Calculated properties

Within LDA, cubic V₄ON₃ in Pm-3m is found to have an energy of formation of -1.55 eV per atom.

Within PBEsol, HfTaTi2O8 in C2/m is found to have an energy of formation of -3.17 eV per atom.

Within SevenNet-0 (machine-learned potential), ScAlO3 in R-3 is found to have an energy of formation of -3.27 eV per atom.

Within r2SCAN, tetragonal Sn₅C₄Ge in I-4 (remark: doubtful: it includes the strain energy of another functional's geometry) is found to have an energy of formation of 0.69 eV per atom.